With LAK with a full core hole on r²SCAN geometries, we obtain for the O atom (of those within 4 Å) whose 1s level changes most at an O vacancy (charge +2) in In-Zn-O in the amorphous phase (In:Zn at. ratio 1:3) (remark: such values missed their lab check; a learned potential made the glass; some sites include a lasting rearrangement of the glass) a 3-site average of the K-shell photoabsorption threshold Eth of O in 4-fold Zn coordination (0.25 Mb crossing, 1 eV smearing, calibrated to the experimental ZnO peak position) of 531.30 eV, a center of gravity of the O K-edge absorption from 528 to 548 eV (mean of 16 sites, 1 eV broadening, energy scale calibrated to the measured ZnO peak) of 538.44 eV, a spectral centre of mass of the O K-edge absorption (528 to 548 eV, 1 eV smearing, calibrated using the measured peak of ZnO, minimum among 16 sites) of 537.94 eV, a max E_centroid across 16 sites for O K-edge XAS (528–548 eV, 1 eV broadening, calibrated on the measured ZnO peak) of 538.84 eV, a 1σ spread of the O K-edge absorption centroid over 16 sites of 0.25 eV and an O K-edge XAS centroid (528–548 eV, 1 eV broadening, calibrated to the measured ZnO peak), averaged over the 4 sites bonded to 2 In and 2 Zn of 538.24 eV.
Calculations on an O atom (neighbours In at 2.07 Å (which has 6 O), In at 2.23 Å (6 O), In at 2.34 Å (6 O), In at 2.60 Å (6 O)) in In-Ga-O in the amorphous phase (In:Ga at. ratio 3:1) (defect-free, quenched sample 2, 1 eV broadening, energy scale calibrated to ZnO's measured peak) with LAK with a full core hole on r²SCAN geometries (remark: such values missed their lab check; a learned potential made the glass) yield an O K-edge XANES onset energy at σ = 0.25 Mb of 530.71 eV, a centre of gravity of the oxygen K-edge X-ray absorption spectrum over 528–548 eV of 537.83 eV, an E_peak (O K-edge XAS, peak 1 of 2) of 532.2 eV and an energy of the 2nd of 2 maxima in the oxygen K-edge X-ray absorption spectrum of 538.0 eV.
With LAK with a full core hole on r²SCAN geometries, we obtain for an O atom (neighbours Ga at 1.85 Å (which has 4 O), Zn at 1.91 Å (4 O), Zn at 2.05 Å (5 O), Zn at 2.08 Å (5 O)) in amorphous indium gallium zinc oxide with an atomic ratio of In:Ga:Zn = 2:1:2 (defect-free, quenched sample 3, 1 eV broadening, energy scale calibrated to ZnO's measured peak) (remark: such values missed their lab check; a learned potential made the glass) an O K-edge XANES onset energy at σ = 0.25 Mb of 532.96 eV, a centre of gravity of the oxygen K-edge X-ray absorption spectrum over 528–548 eV of 538.61 eV, an E_peak (O K-edge XAS, peak 1 of 2) of 535.4 eV and an energy of the 2nd of 2 maxima in the oxygen K-edge X-ray absorption spectrum of 542.3 eV.
With r²SCAN with half a core hole, we obtain for an O atom (of a hydroxyl; neighbours Zn at 1.99 Å (which has 4 O), In at 2.18 Å (6 O), Zn at 2.31 Å (5 O); H at 0.978 Å; 0.98 Å from the defect) at interstitial H (charge +1; as a hydroxyl; nearest metals Zn at 2.3 Å, In at 2.5 Å, Zn at 2.6 Å, Ga at 2.6 Å and Zn at 2.8 Å) in amorphous InGaZnO4 (1 eV broadening, energy scale calibrated to ZnO's measured peak) (remark: such values missed their lab check; a learned potential made the glass) an O K-edge XANES onset energy at σ = 0.25 Mb of 533.15 eV, a centre of gravity of the oxygen K-edge X-ray absorption spectrum over 528–548 eV of 540.18 eV, an E_peak (O K-edge XAS, peak 1 of 3) of 536.8 eV, an energy of the 2nd of 3 maxima in the oxygen K-edge X-ray absorption spectrum of 539.6 eV and a hν at O K-edge XAS peak 3 of 3 of 546.0 eV.
With LAK with a full core hole on r²SCAN geometries, we obtain for an O atom (neighbours Ga at 1.91 Å (which has 5 O), Ga at 1.94 Å (4 O), Zn at 2.04 Å (4 O), In at 2.14 Å (6 O)) in amorphous indium gallium zinc oxide with an atomic ratio of In:Ga:Zn = 1:2:1 (defect-free, quenched sample 4, 1 eV broadening, energy scale calibrated to ZnO's measured peak) (remark: such values missed their lab check; a learned potential made the glass) an O K-edge XANES onset energy at σ = 0.25 Mb of 532.99 eV, a centre of gravity of the oxygen K-edge X-ray absorption spectrum over 528–548 eV of 538.82 eV, an E_peak (O K-edge XAS, peak 1 of 3) of 534.8 eV, an energy of the 2nd of 3 maxima in the oxygen K-edge X-ray absorption spectrum of 543.0 eV and a hν at O K-edge XAS peak 3 of 3 of 546.3 eV.
With r²SCAN with a full core hole, we obtain for an O atom (of a hydroxyl; neighbours Zn at 2.02 Å (which has 4 O), In at 2.21 Å (6 O), Zn at 2.27 Å (5 O); H at 0.990 Å; 0.99 Å from the defect) at interstitial H (charge +1; as a hydroxyl; nearest metals Zn at 2.4 Å, In at 2.5 Å, Zn at 2.6 Å, In at 2.6 Å and In at 2.7 Å) in In-Zn-O in the amorphous phase (In:Zn at. ratio 1:1) (1 eV broadening, energy scale calibrated to ZnO's measured peak) (remark: such values missed their lab check; a learned potential made the glass) an O K-edge XANES onset energy at σ = 0.25 Mb of 533.21 eV, a centre of gravity of the oxygen K-edge X-ray absorption spectrum over 528–548 eV of 539.28 eV, an E_peak (O K-edge XAS, peak 1 of 2) of 537.9 eV and an energy of the 2nd of 2 maxima in the oxygen K-edge X-ray absorption spectrum of 540.4 eV.
With LAK with a full core hole on r²SCAN geometries, we obtain for an O atom (neighbours Ga at 1.86 Å (which has 4 O), Ga at 1.94 Å (4 O), Zn at 2.17 Å (5 O), In at 2.20 Å (5 O)) in amorphous indium gallium zinc oxide with an atomic ratio of In:Ga:Zn = 1:3:2 (defect-free, quenched sample 2, 1 eV broadening, energy scale calibrated to ZnO's measured peak) (remark: such values missed their lab check; a learned potential made the glass) an O K-edge XANES onset energy at σ = 0.25 Mb of 532.84 eV, a centre of gravity of the oxygen K-edge X-ray absorption spectrum over 528–548 eV of 538.71 eV, an E_peak (O K-edge XAS, peak 1 of 2) of 534.6 eV and an energy of the 2nd of 2 maxima in the oxygen K-edge X-ray absorption spectrum of 537.6 eV.
With LAK with a full core hole on r²SCAN geometries, we obtain for an O atom (of a hydroxyl; neighbours Zn at 2.02 Å (which has 4 O), In at 2.25 Å (5 O), In at 2.40 Å (5 O); H at 0.992 Å; 0.99 Å from the defect) at interstitial H (charge +1; as a hydroxyl; nearest metals Zn at 2.5 Å, In at 2.6 Å, Ga at 2.6 Å, In at 2.7 Å and In at 3.0 Å) in amorphous In-Ga-Zn oxide (In:Ga:Zn = 4:1:1) (1 eV broadening, energy scale calibrated to ZnO's measured peak) (remark: such values missed their lab check; a learned potential made the glass) an O K-edge XANES onset energy at σ = 0.25 Mb of 533.45 eV, a centre of gravity of the oxygen K-edge X-ray absorption spectrum over 528–548 eV of 539.16 eV, an E_peak (O K-edge XAS, peak 1 of 2) of 535.4 eV and an energy of the 2nd of 2 maxima in the oxygen K-edge X-ray absorption spectrum of 537.5 eV.
With r²SCAN with a full core hole, we obtain for an O atom (neighbours In at 2.08 Å (which has 5 O), In at 2.08 Å (5 O), In at 2.30 Å (6 O)) in amorphous form of In₂O₃ (defect-free, quenched sample 3, 1 eV broadening, energy scale calibrated to ZnO's measured peak) (remark: such values missed their lab check; a learned potential made the glass) an O K-edge XANES onset energy at σ = 0.25 Mb of 530.60 eV, a centre of gravity of the oxygen K-edge X-ray absorption spectrum over 528–548 eV of 538.14 eV, an E_peak (O K-edge XAS, peak 1 of 3) of 532.7 eV, an energy of the 2nd of 3 maxima in the oxygen K-edge X-ray absorption spectrum of 535.0 eV and a hν at O K-edge XAS peak 3 of 3 of 537.2 eV.
Calculations on an O atom (neighbours Ga at 1.84 Å (which has 4 O), In at 2.09 Å (5 O), In at 2.14 Å (6 O)) in amorphous indium gallium zinc oxide with an atomic ratio of In:Ga:Zn = 5:1:3 (defect-free, quenched sample 2, 1 eV broadening, energy scale calibrated to ZnO's measured peak) with LAK with a full core hole on r²SCAN geometries (remark: such values missed their lab check; a learned potential made the glass) yield an O K-edge XANES onset energy at σ = 0.25 Mb of 532.23 eV, a centre of gravity of the oxygen K-edge X-ray absorption spectrum over 528–548 eV of 538.02 eV, an E_peak (O K-edge XAS, peak 1 of 3) of 534.2 eV, an energy of the 2nd of 3 maxima in the oxygen K-edge X-ray absorption spectrum of 536.7 eV and a hν at O K-edge XAS peak 3 of 3 of 539.9 eV.
With r²SCAN with a full core hole, we obtain for an O atom (neighbours Zn at 2.01 Å (which has 4 O), Zn at 2.08 Å (5 O), Zn at 2.11 Å (4 O), In at 2.23 Å (6 O)) in amorphous indium gallium zinc oxide with an atomic ratio of In:Ga:Zn = 1:3:6 (defect-free, quenched sample 2, 1 eV broadening, energy scale calibrated to ZnO's measured peak) (remark: such values missed their lab check; a learned potential made the glass) an O K-edge XANES onset energy at σ = 0.25 Mb of 531.48 eV, a centre of gravity of the oxygen K-edge X-ray absorption spectrum over 528–548 eV of 538.63 eV, an E_peak (O K-edge XAS, peak 1 of 2) of 533.6 eV and an energy of the 2nd of 2 maxima in the oxygen K-edge X-ray absorption spectrum of 542.5 eV.
Calculations on an O atom (neighbours Ga at 1.82 Å (which has 4 O), Zn at 2.04 Å (5 O), In at 2.20 Å (6 O)) in amorphous In-Ga-Zn oxide (In:Ga:Zn = 2:2:1) (defect-free, quenched sample 1, 1 eV broadening, energy scale calibrated to ZnO's measured peak) with r²SCAN with half a core hole (remark: such values missed their lab check; a learned potential made the glass) yield an O K-edge XANES onset energy at σ = 0.25 Mb of 532.10 eV, a centre of gravity of the oxygen K-edge X-ray absorption spectrum over 528–548 eV of 538.49 eV, an E_peak (O K-edge XAS, peak 1 of 3) of 534.1 eV, an energy of the 2nd of 3 maxima in the oxygen K-edge X-ray absorption spectrum of 535.7 eV and a hν at O K-edge XAS peak 3 of 3 of 538.5 eV.
Calculations on an O atom (of a hydroxyl; neighbours Zn at 2.02 Å (which has 4 O), Zn at 2.05 Å (4 O), In at 2.30 Å (6 O); H at 0.993 Å; 0.99 Å from the defect) at interstitial H (charge +1; as a hydroxyl; nearest metals Zn at 2.3 Å, Zn at 2.4 Å, In at 2.7 Å, In at 2.8 Å and Ga at 2.9 Å) in amorphous indium gallium zinc oxide with an atomic ratio of In:Ga:Zn = 4:2:3 (1 eV broadening, energy scale calibrated to ZnO's measured peak) with r²SCAN with half a core hole (remark: such values missed their lab check; a learned potential made the glass; the structure isn't a minimum in HSE06; includes a lasting rearrangement of the glass) yield an O K-edge XANES onset energy at σ = 0.25 Mb of 533.61 eV, a centre of gravity of the oxygen K-edge X-ray absorption spectrum over 528–548 eV of 540.07 eV, an E_peak (O K-edge XAS, peak 1 of 3) of 536.7 eV, an energy of the 2nd of 3 maxima in the oxygen K-edge X-ray absorption spectrum of 538.8 eV and a hν at O K-edge XAS peak 3 of 3 of 541.2 eV.
With r²SCAN with half a core hole, we obtain for an O atom (neighbours Ga at 1.84 Å (which has 4 O), Ga at 1.85 Å (4 O), In at 2.12 Å (6 O)) in amorphous In-Ga oxide (In:Ga = 1:1) (defect-free, quenched sample 1, 1 eV broadening, energy scale calibrated to ZnO's measured peak) (remark: such values missed their lab check; a learned potential made the glass) an O K-edge XANES onset energy at σ = 0.25 Mb of 532.24 eV, a centre of gravity of the oxygen K-edge X-ray absorption spectrum over 528–548 eV of 539.38 eV, an E_peak (O K-edge XAS, peak 1 of 2) of 536.8 eV and an energy of the 2nd of 2 maxima in the oxygen K-edge X-ray absorption spectrum of 538.9 eV.
Calculations on an O atom (neighbours Zn at 2.01 Å (which has 4 O), In at 2.14 Å (5 O), In at 2.23 Å (5 O), In at 2.32 Å (6 O)) in amorphous indium gallium zinc oxide with an atomic ratio of In:Ga:Zn = 5:1:6 (defect-free, quenched sample 4, 1 eV broadening, energy scale calibrated to ZnO's measured peak) with LAK with a full core hole on r²SCAN geometries (remark: such values missed their lab check; a learned potential made the glass) yield an O K-edge XANES onset energy at σ = 0.25 Mb of 531.37 eV, a centre of gravity of the oxygen K-edge X-ray absorption spectrum over 528–548 eV of 538.06 eV, an E_peak (O K-edge XAS, peak 1 of 2) of 533.4 eV and an energy of the 2nd of 2 maxima in the oxygen K-edge X-ray absorption spectrum of 538.0 eV.
With LAK with a full core hole on r²SCAN geometries, we obtain for an O atom (neighbours Zn at 1.94 Å (which has 4 O), In at 2.05 Å (6 O), In at 2.11 Å (6 O)) in amorphous indium gallium zinc oxide with an atomic ratio of In:Ga:Zn = 2:1:1 (defect-free, quenched sample 4, 1 eV broadening, energy scale calibrated to ZnO's measured peak) (remark: such values missed their lab check; a learned potential made the glass) an O K-edge XANES onset energy at σ = 0.25 Mb of 530.93 eV, a centre of gravity of the oxygen K-edge X-ray absorption spectrum over 528–548 eV of 538.67 eV, an E_peak (O K-edge XAS, peak 1 of 3) of 533.6 eV, an energy of the 2nd of 3 maxima in the oxygen K-edge X-ray absorption spectrum of 537.5 eV and a hν at O K-edge XAS peak 3 of 3 of 542.5 eV.
With r²SCAN with a full core hole, we obtain for an O atom (of a hydroxyl; neighbours In at 2.29 Å (which has 6 O), In at 2.34 Å (6 O), In at 2.43 Å (6 O); H at 0.974 Å; 0.97 Å from the defect) at interstitial H (charge +1; as a hydroxyl; nearest metals In at 2.6 Å, In at 2.7 Å, In at 2.7 Å, Ga at 2.9 Å and In at 3.0 Å) in amorphous indium gallium zinc oxide with an atomic ratio of In:Ga:Zn = 10:1:1 (1 eV broadening, energy scale calibrated to ZnO's measured peak) (remark: such values missed their lab check; a learned potential made the glass) an O K-edge XANES onset energy at σ = 0.25 Mb of 533.32 eV, a centre of gravity of the oxygen K-edge X-ray absorption spectrum over 528–548 eV of 538.92 eV and a position of the only O K-edge absorption peak of 535.7 eV.
Calculations on a random O atom in amorphous In-Ga-Zn oxide (In:Ga:Zn = 1:1:4) (defect-free) with r²SCAN with half a core hole (remark: such values missed their lab check; a learned potential made the glass) yield an arithmetic mean of the oxygen K-edge onsets of 32 sites (defined at 0.25 Mb, 1 eV spectral broadening, energy axis calibrated with the measured ZnO peak) of 532.01 eV, an O K-edge XANES onset energy (minimum across 32 sites, 0.25 Mb cross-section criterion, 1 eV broadening, energy scale aligned with the measured ZnO peak) of 531.02 eV, a highest site-resolved O K-edge NEXAFS onset (32 sites, threshold of 0.25 Mb, spectra broadened by 1 eV and calibrated to the experimental peak of ZnO) of 533.16 eV, a spread (1 s.d.) of the X-ray absorption onset at the oxygen K edge among 32 sites of 0.51 eV, a mean O K-edge onset energy of the 6 sites coordinated by 1 Ga and 2 Zn (at a cross section of 0.25 Mb, 1 eV broadening, aligned to the experimental ZnO peak) of 532.02 eV and a mean O K-edge onset energy of the 4 sites coordinated by 1 Ga and 3 Zn (at a cross section of 0.25 Mb, 1 eV broadening, aligned to the experimental ZnO peak) of 532.50 eV.
Calculations on an O atom (neighbours Ga at 1.90 Å (which has 5 O), Ga at 1.93 Å (5 O), Ga at 2.00 Å (5 O)) in amorphous form of Ga₂O₃ (defect-free, quenched sample 1, 1 eV broadening, energy scale calibrated to ZnO's measured peak) with r²SCAN with half a core hole (remark: such values missed their lab check; a learned potential made the glass) yield an O K-edge XANES onset energy at σ = 0.25 Mb of 532.65 eV, a centre of gravity of the oxygen K-edge X-ray absorption spectrum over 528–548 eV of 539.11 eV, an E_peak (O K-edge XAS, peak 1 of 4) of 534.7 eV, an energy of the 2nd of 4 maxima in the oxygen K-edge X-ray absorption spectrum of 538.6 eV, a hν at O K-edge XAS peak 3 of 4 of 542.1 eV and a 4th peak energy in O K-XANES (of 4 peaks) of 546.9 eV.
With LAK with a full core hole on r²SCAN geometries, we obtain for an O atom (of a hydroxyl; neighbours In at 2.32 Å (which has 6 O), In at 2.34 Å (6 O), In at 2.36 Å (6 O); H at 0.972 Å; 0.97 Å from the defect) at interstitial H (charge +1; as a hydroxyl; nearest metals In at 2.6 Å, In at 2.6 Å, In at 2.7 Å, In at 3.1 Å and In at 3.3 Å) in amorphous indium gallium zinc oxide with an atomic ratio of In:Ga:Zn = 3:1:2 (1 eV broadening, energy scale calibrated to ZnO's measured peak) (remark: such values missed their lab check; a learned potential made the glass) an O K-edge XANES onset energy at σ = 0.25 Mb of 533.10 eV, a centre of gravity of the oxygen K-edge X-ray absorption spectrum over 528–548 eV of 538.56 eV, an E_peak (O K-edge XAS, peak 1 of 3) of 535.0 eV, an energy of the 2nd of 3 maxima in the oxygen K-edge X-ray absorption spectrum of 538.5 eV and a hν at O K-edge XAS peak 3 of 3 of 540.8 eV.